Calculated properties

| Formula | System | Functional | Remark | Net Ru growth per cycle (100 °C) [atoms/nm²] |
|---|---|---|---|---|
| Ru deposition on an Ru(0001) substrate by thermal ALD with sequential exposures to RuF5 and then SiH(CH3)3 | doses: 10 Pa for 2 s then 100 Pa for 10 s, with 5 s purges | a mean-field microkinetic model on RPBE//rev-vdW-DF2 (worse than guessing on published processes) | this model missed its lab check; no growth of Ru; that may be false, as this functional puts deposition too far uphill | 0.00 |